Calculated properties

According to optB88-vdW, orthorhombic RuB2 (remark: doubtful: it includes the strain energy of another functional's geometry) has an E_form of -0.24 eV/atom.
At the LDA level, Sc4SbAs3Se8Te4 [R3m] shows an E_form of -0.79 eV/atom.
According to LDA, GaAl5As5P [Pmm2] has an E_form of -0.49 eV/atom.
At the PBEsol level, Se3S [Im-3m] shows an E_form of 0.19 eV/atom.
At the BLYP level, CoCuSi4 [R-3m] (remark: doubtful: it includes the strain energy of another functional's geometry) shows an E_form of 0.13 eV/atom.
According to r2SCAN, AuCu3Sn4 [C2/m] has an E_form of -0.03 eV/atom.
According to MACE-MPA-0+D3(BJ) (machine-learned potential), BiAsSeTe2 [R3m] has an E_form of -0.17 eV/atom.
At the PBE level, La3ZnO4 [P-43m] shows an E_form of -2.49 eV/atom.
According to LDA, ScTaO4 [P21] (remark: doubtful: it includes the strain energy of another functional's geometry) has an E_form of -3.57 eV/atom.
According to PET-OMat-S (machine-learned potential), Al5PAs4 [R3m] has an E_form of -0.50 eV/atom.
According to SevenNet-l3i5 (machine-learned potential), Li2AgIn [F-43m] has an E_form of -0.30 eV/atom.
According to PBE+D3, BiSbSeTe2 [P2/m] (remark: doubtful: it includes the strain energy of another functional's geometry) has an E_form of -0.25 eV/atom.
According to rev-vdW-DF2, 2H-WSSe (remark: doubtful: it includes the strain energy of another functional's geometry) has an E_form of -0.75 eV/atom.
According to MACE-MPA-0 (machine-learned potential), Heusler TiCo2Mn [Fm-3m] has an E_form of -0.28 eV/atom.
At the vdW-DF-cx level, FeCo3 [Pm-3m] (remark: doubtful: it includes the strain energy of another functional's geometry) shows an E_form of 0.03 eV/atom.
According to r2SCAN, beta-quartz GeO2 (remark: doubtful: it includes the strain energy of another functional's geometry) has an E_form of -1.70 eV/atom. When GeO2 (phase not stated) is measured, the formation enthalpy is -538 kJ/mol (298 K).